DFT results

Compound  Symmetry  Case  Method  Surface energy [J m⁻²]
L12-ordered CoNi₃  -  (110) slab  r2SCAN  2.50
LiNb₃O₅F₆  C2/c  (001) slab  r2SCAN  0.22
SrLa₃Mn₄Sn₄  P4mm  (103) slab  r2SCAN  0.81
ordered In₀.₅Ga₀.₅S  Pnma  (101) slab  r²SCAN+rVV10  0.57
Gd₂Mn₂Ni₅Cu₃  Cmcm  (001) slab  r2SCAN  1.80
cobalt digermanide  Fm-3m  (111) slab, nonmagnetic calculation  PBEsol  1.06
ordered Na₂AlTa₀.₆₂₅Nb₀.₃₇₅O₅  P1  (01-2) slab, alternate slab termination  r2SCAN  1.28
HfGeBr4Cl2  P1  (11-1) surface  r2SCAN  0.10
CaMn₂Nb₃O₉  P3c1  (0001) slab  r2SCAN  0.93
V₂Mn₅Co₂Al₃  I-4m2  (114) slab  r2SCAN  2.20
K₂MnV₂O₇  P4₂/mnm  (001) slab  r²SCAN+rVV10  0.48
Rb₃CuO₂F₂  Immm  (001) slab  r2SCAN  0.27